First-principles data

At the PBE+D3 level, Sn3SiO8 in P2 (remark: doubtful: it includes the strain energy of another functional's geometry) shows an energy of mixing from SnO2 and SiO2 in the Pbcn structure of 62.02 meV/atom.

According to r2SCAN+D3(BJ), ordered Sb2Se1.5Te1.5 in Pm, monoclinic has an electron effective mass of 0.27 electron masses.

According to rVV10, substitutional zinc on the antimony site (Zn_Sb) (site 5 of 5) in BiSb5Se3Te6 in P1, triclinic (1 of 10 replaced) has a computed gap between filled and empty levels of 0.000 eV.

At the PBE level, a β-carborundum(110) slab (15.5-Å-thick slab passivated with hydrogen) shows an electron affinity of 3.37 eV.

At the PBEsol level, ordered HfSn0.5Si0.5O4 in P-1, triclinic shows a formation energy of -2.77 eV per atom.

At the EAM (force field) level, CoPd2Ni3 in Amm2, orthorhombic shows a shear modulus (Hill average) of 54.61 GPa, a Young's modulus (Hill average) of 146.8 GPa, a Poisson's ratio (Hill average) of 0.344, a longitudinal speed of sound in a polycrystal of 4.801 km/s, a transverse speed of sound in a polycrystal of 2.340 km/s and an elastic Debye temperature of 337.9 K.

At the PET-OMat-S (machine-learned potential) level, Cr substituting for Mo (site 1 of 2) in MoN in P63/mmc (1 in 16) shows a substitution energy of -0.08 eV.

According to PBE+D3(BJ), the (110) surface of Na2HgO2 in I4/mmm (9.8 Å film) (remark: doubtful: it includes the strain energy of another functional's geometry) has a surface energy of 0.46 J/m².

According to PBEsol, a (11-20)-oriented slab of AsP (thickness ≈ 9 Å, Ge substituted for the outermost As) has a density of states within about 0.2 eV of the Fermi level of 0.539 states/eV per atom.

At the LDA level, a two-dimensional (2D) nanosheet of ordered MoSSe0.5Te0.5 in Cm, monoclinic (2L) (remark: doubtful) shows an electron affinity of 3.76 eV.

At the PBE level, the (110) surface of rutile HfO2 in P42/mnm (10.4 Å film) shows an ionization energy of 6.91 eV.

According to LAK, a (110)-oriented slab of HgSe (mercury(II) selenide) (thickness ≈ 9 Å, S substituted for the outermost Se) has an ionization energy of 5.74 eV.